Q: What does rev-vdW-DF2 give for TiReSe4 (P-6m2) (at 2 GPa)?
A: The volume is 20 Å³ per atom.

Task: estimate the PBE+D3(BJ) result for Ga2In2N3As (#156).
Answer: volume 16 Å³ per atom